{"compound": "K6Si2OS6", "space_group": "P21/c", "method": "r2SCAN+rVV10", "elastic tensor component C44 [GPa]": 12.6, "elastic tensor component C55 [GPa]": 17.5, "elastic tensor component C66 [GPa]": 16.9, "elastic tensor component C15 [GPa]": 4.9, "elastic tensor component C25 [GPa]": 1.3, "elastic tensor component C35 [GPa]": 7.5}
{"compound": "AgNi2F6", "space_group": "P-1", "method": "r2SCAN+U", "elastic tensor component C11 [GPa]": 54.0, "elastic tensor component C12 [GPa]": 43.7, "elastic tensor component C13 [GPa]": 46.8, "elastic tensor component C22 [GPa]": 138, "elastic tensor component C23 [GPa]": 67.3, "elastic tensor component C33 [GPa]": 126}